Simulation summary

Formula & Case & Theory & Remark & Log10 of an upper bound on the total one-step unimolecular decomposition rate in s⁻¹ (100 °C) & Log10 of an upper bound on the total one-step unimolecular decomposition rate in s⁻¹ (200 °C) & Log10 of an upper bound on the total one-step unimolecular decomposition rate in s⁻¹ (300 °C) & Log10 of an upper bound on the total one-step unimolecular decomposition rate in s⁻¹ (400 °C) & Temperature at which an upper bound on the total one-step unimolecular decomposition rate reaches 0.01 s⁻¹ [°C] \\
\hline
gaseous Cu(hfac)(cod) & 10 Pa in 100 Pa of N2, cod: 1,5-cyclooctadiene, hfac: hexafluoroacetylacetonate & unimolecular rate theory on r²SCAN-D4//PBE0-D3(BJ) & the same calculation in ωB97M-V missed its lab check on main-group rates; faster routes may be missing & -11.0 & -4.5 & -0.3 & 2.7 & 255 \\
gaseous IrI3 & N$_2$ bath gas at 100 Pa, reactant at 10 Pa & unimolecular rate theory on PBE0-D3(BJ) & the same calculation in ωB97M-V missed its lab check on main-group rates; a ground state's spin is unsure; spin-orbit coupling is treated only roughly & -10.6 & -6.1 & -3.2 & -1.2 & 355 \\